a single Al adatom on Al(111) with Co in a quarter of its top layer / RPBE (remark: not checked against measurements; the adatom is partly embedded, or the surface buckles under it; the clean slab's structure differs between functionals; the added element's arrangement is assumed) / activation energy for adatom exchange with a surface atom: 1.133 eV